Compound	Symmetry	Functional	E_FM − E_min (minimum over collinear and non-collinear orders) [meV per magnetic atom]
WMnP2	P63/mmc	DFT-r2SCAN	31